Computed values

| crystal | symmetry | case | theory | remark | formation energy per atom [eV per atom] | experiment |
|---|---|---|---|---|---|---|
| Mn1 O6 Tb2 V1 | P21/c | - | PBE+U | - | -3.17 | - |
| Ba3 Hf1 O9 Ti2 | Pmm2 | - | LAK | doubtful: it includes the strain energy of another functional's geometry | -3.55 | - |
| Fe1 Mn1 Ni1 Pt1 | Pmmm | - | r2SCAN+rVV10 | doubtful: it includes the strain energy of another functional's geometry | -0.29 | - |
| La1 Nb1 O4 | P-4m2 | - | SCAN | - | -3.16 | - |
| cubic Lu2Ge2O7 | - | - | MACE-MPA-0 (machine-learned potential) | - | -2.82 | - |
| Pb1 Sn4 Te5 | I4/mmm | - | r2SCAN+rVV10 | doubtful: it includes the strain energy of another functional's geometry | -0.32 | - |
| O3 Pb1 Zr1 | I4/m | - | DFT (LDA) | doubtful: it includes the strain energy of another functional's geometry | -2.71 | - |
| Ag2 Mg3 Te4 | P-43m | - | DFT-PBEsol | - | -0.53 | - |
| Ge11 Pb1 | P3m1 | - | PET-OMAD-S (machine-learned potential) | - | 0.08 | - |
| Al2 Co1 Nb1 | P4/mmm | spins ferromagnetic | DFT (LDA) | doubtful: it includes the strain energy of another functional's geometry | -0.33 | - |
| Al1 As3 Ga1 In1 | P3m1 | - | DFT-PBEsol | - | -0.28 | - |
| Al1 O3 V1 | Pnma | - | DFT-r2SCAN | doubtful: it includes the strain energy of another functional's geometry | -2.93 | - |
| Hg1 Mg1 O4 Zn2 | Pm | - | MACE-MPA-0 (machine-learned potential) | - | -1.53 | - |
| C5 Ti3 V1 W1 | R3m | - | DFT-PBE | - | -0.63 | - |
| Al3 As3 Ga1 Sb1 | Ima2 | - | PET-OMat-S (machine-learned potential) | - | -0.34 | - |
| In2 O3 | Pnma | - | DFT-PBEsol | doubtful: it includes the strain energy of another functional's geometry | -1.41 | In2 O3 (Ia-3): formation enthalpy = -1.918 eV/atom (298 K) |
| Cd1 Hg1 S1 Te1 | Pmm2 | - | MS2 | doubtful: it includes the strain energy of another functional's geometry | -0.32 | - |
| Pb1 S6 Sn1 Sr1 Ti1 | F-43m | - | DFT-PBE | - | -0.74 | - |
| C2 Si1 Ti1 | P63mc | - | DFT-PBEsol | - | -0.10 | - |
| CuPt-ordered Ga2AsSb | R3m | - | DFT (LDA) | - | -0.21 | - |
| As2 K2 Sn1 | Ibam | - | PET-MAD-S 1.6 (machine-learned potential) | - | -0.54 | - |
| Ga2 N3 Y1 | Immm | - | optB88-vdW | - | -0.71 | - |
| C6 Ta5 Ti1 | P-3m1 | - | DFT-r2SCAN | - | -0.79 | - |
| Ni3Fe | R-3m | - | DFT-r2SCAN | doubtful: it includes the strain energy of another functional's geometry | 0.00 | - |